DFT results

formula & symmetry & system & method & surface energy σ [J/m^2] \\
\hline
hexagonal AuZn$_{5}$ & P$\bar{6}$2m, #189 & (11$\bar{2}$0) surface & r2SCAN & 0.80 \\